DFT results

compound	space group	system	method	remark	result
Nb2TiMoC4	I-4m2	(100) surface, 6.6 Å film	r²SCAN	-	work function φ 3.67 eV
Ba6PtAs2	No. 2	Pd_Pt center, 1 in 4	r²SCAN	-	density of states within about 0.4 eV of the Fermi energy 0.645 states/eV per atom
Ga2SeS	R3m	sheet, 1 layer	LDA	doubtful	CBM effective mass 0.44 m0
CaRh2GeP	No. 107	-	PBEsol	-	atomic volume 16.6 A^3/atom